First-principles data

C₁₅H₁₉CuN₃O₂ in P-1, no. 2 / r2SCAN+rVV10 / average partial charge on nitrogen by Bader partitioning: -1.01 e / average partial charge on hydrogen by Bader partitioning: 0.04 e / average partial charge on copper by Bader partitioning: 1.09 e / average partial charge on carbon by Bader partitioning: 0.20 e / average partial charge on oxygen by Bader partitioning: -0.90 e
Y₄NSeS₂ in P2/m, no. 10 / r2SCAN meta-GGA / average partial charge on yttrium by Bader partitioning: 1.74 e / average partial charge on nitrogen by Bader partitioning: -2.10 e / average partial charge on selenium by Bader partitioning: -1.55 e / average partial charge on sulfur by Bader partitioning: -1.65 e
Sn₂CaO₅ in Cmcm, no. 63 / r2SCAN meta-GGA / average partial charge on calcium by Bader partitioning: 1.59 e / average partial charge on tin by Bader partitioning: 2.55 e / average partial charge on oxygen by Bader partitioning: -1.34 e
C4H6ON2S2 in P-1 / r2SCAN+rVV10 / average partial charge on carbon by Bader partitioning: 0.43 e / average partial charge on hydrogen by Bader partitioning: 0.12 e / average partial charge on oxygen by Bader partitioning: -1.15 e / average partial charge on nitrogen by Bader partitioning: -0.82 e / average partial charge on sulfur by Bader partitioning: 0.18 e
PtScF6 in P-1 / r2SCAN meta-GGA / average partial charge on platinum by Bader partitioning: 1.74 e / average partial charge on scandium by Bader partitioning: 2.26 e / average partial charge on fluorine by Bader partitioning: -0.67 e
B2 MoTa / r2SCAN meta-GGA / average partial charge on tantalum by Bader partitioning: 0.56 e / average partial charge on molybdenum by Bader partitioning: -0.56 e
Ti3Zn7 in C2/m / r2SCAN meta-GGA / average partial charge on titanium by Bader partitioning: 1.14 e / average partial charge on zinc by Bader partitioning: -0.49 e
alpha-chromium phosphate / r2SCAN+U / average partial charge on chromium by Bader partitioning: 1.97 e / average partial charge on phosphorus by Bader partitioning: 3.88 e / average partial charge on oxygen by Bader partitioning: -1.46 e